formula	symmetry	method	rigidity modulus [GPa]	E [GPa]
triclinic Sr16V7SiO32	P-1	r2SCAN+U	78	197
hexagonal LuPtP	P-6m2	r2SCAN	48	130
cubic OsPdSb6	Pn-3	r2SCAN	57	143
hexagonal Mn5Si3	-	r2SCAN	89	222
Ta3MnFe8	R3m	r2SCAN	112	281
tetragonal Hf2GeSb3	P-4m2	r2SCAN	50	128
tetragonal PrAuGa3	I4mm	r2SCAN+rVV10	40	105
ZrTi5N6	C2/m	r2SCAN	184	453